A pair made of Ga on the Al site and S on the N site in AlN (charge 0, spin 1/2, about Cs symmetry, nucleus: Ga with 3 N at 1.96 to 1.97 Å, 1 S at 2.36 Å and 1 Al at 2.63 Å, part of the defect and with the most spin) was studied in HSE06 hybrid DFT (remark: the isotropic part lacks core polarization), where its ⁶⁹Ga principal hyperfine coupling constant (smallest in magnitude) equals 1326 MHz, its intermediate-magnitude principal value of the ⁶⁹Ga hyperfine tensor equals 1327 MHz and its principal value of A(⁶⁹Ga) with the greatest magnitude equals 1563 MHz.

Within HSE06-D3(BJ)//r2SCAN+rVV10 with a ωB97M-V cluster correction, the reaction O-H* + SnCl4 → O-SnCl3* + HCl (first ligand exchange) on α-cristobalite SiO2(101) with 4.9 single silanols per nm² (1.63 nm² cell) (remark: r2SCAN+rVV10 missed its lab check on barriers) is found to have a forward barrier from the adsorbed state of 0.89 eV, an E_TS relative to the separated reactants of 0.18 eV, an E(TS) − E(adsorbed products) of 0.39 eV and an overall barrier E_b (biggest climb from any state to a downstream state, up to and including desorption) of 0.89 eV.

Within r2SCAN+rVV10//rev-vdW-DF2, the reaction AlH(Cp)* → AlH* + (Cp)* on Al/Ru-terminated RuAl(110) (remark: this method puts whole depositions too far uphill; an adsorbate's ring lies on the surface, and has nearly left its metal; the slab's lower magnetic state isn't used) is found to have a ΔE of reaction with adsorbates at infinite separation of -0.16 eV.

Ia-3 In2O3 with 4.8×10²⁰ Si atoms/cm³ occupying 1.56% of the In positions (periodically repeated neutral dopants, site with 6 O neighbors and point symmetry -3, r2SCAN lattice constants of the pristine host, no SOC) was studied in r2SCAN meta-GGA (remark: the same calculation in HSE06 missed its lab check; another form is close in energy, and other methods may prefer it), where its calculated ΔE_g (undoped host, same electron density, jellium background) equals -0.009 eV, its upward shift of the absorption onset energy (pristine host, same electron density, uniform neutralising background) equals 0.846 eV, its optical mass of the pristine host at the same free-electron density with compensating jellium equals 0.329 mₑ and its unscreened Drude plasma energy with the dopants replaced by jellium at the same free-electron density equals 1.41 eV.

Within HSE06 hybrid DFT, a pair made of Li on the Ga site and Ti on the Ga site in β-Ga2O3 (C2/m, no. 12) (charge 0, spin 1/2, on the Ga site with 4 O at a mean 1.84 Å and the Ga site with 6 O at a mean 2.00 Å, about C1 symmetry, nucleus: Li with 4 O at 1.84 to 1.95 Å, part of the defect, 1.95 Å from the atom with the most spin) is found to have an isotropic HFCC of ⁷Li of -2.81 MHz, an anisotropic ⁷Li hyperfine constant b (A∥ = a + 2b) of 2.84 MHz, an e²qQ/h for ⁷Li of -0.16 MHz, a net unpaired spin inside the atomic Voronoi polyhedron of -0.003 electrons and a p-orbital spin population in the atom's PAW sphere of -0.001 electrons.

An In atom (bonded to 6 O; 3.91 Å from the defect) at an O vacancy holding two H (charge +2; as one H on metal and a hydroxyl; the missing O was bonded to 2 In and 2 Zn; nearest metals In at 2.1 Å, In at 2.2 Å, Zn at 2.6 Å, Zn at 3.1 Å and Zn at 3.2 Å) in amorphous In-Ga-Zn oxide (In:Ga:Zn = 2:1:3) was studied in r2SCAN meta-GGA (remark: not checked against measurements; a learned potential made the glass; without the cell's charged background, about 0.2 eV higher per unit of positive charge; with the core hole its sign may differ), where its initial-state In 1s core-level shift (CLS) from the mean In binding energy in the defect-free film equals 0.38 eV and its initial-state In 1s core-level shift (CLS) from the same atom's binding energy in the pristine structure equals 0.08 eV.

the reaction Ni(Me-amd)2(g) + 4 SiH3Cl(g) → NiSi2(s) + 2 CH3NC(CH3)NCH2(g) + 2 SiCl2(g) + 7 H2(g) (Me-amd: N,N'-dimethylacetamidinate) was studied in rev-vdW-DF2 (remark: this method missed its lab check, putting depositions too far uphill), where its E_elec(products) − E_elec(reactants) equals 3.03 eV, its Gibbs free energy change at 200 °C for gaseous reactants and products each at 1 bar equals -1.13 eV, its Gibbs free energy change at 300 °C for gaseous reactants and products each at 1 bar equals -1.87 eV and its Gibbs free energy change at 400 °C for gaseous reactants and products each at 1 bar equals -2.62 eV.

gaseous Si(OMe)3(Me-amd) (name: (N,N'-dimethylacetamidinato)trimethoxysilane) was studied in G0W0@ωB97X-D3(BJ)//ωB97X-D3(BJ), where its E_B of occupied level 7 (numbered from the HOMO, degenerate levels grouped) equals 11.6 eV, its E_B of occupied level 8 (numbered from the HOMO, degenerate levels grouped) equals 11.9 eV, its E_B of occupied level 9 (numbered from the HOMO, degenerate levels grouped) equals 13.0 eV, its E_B of occupied level 10 (numbered from the HOMO, degenerate levels grouped) equals 13.7 eV, its E_B of occupied level 11 (numbered from the HOMO, degenerate levels grouped) equals 14.0 eV and its E_B of occupied level 12 (numbered from the HOMO, degenerate levels grouped) equals 14.3 eV.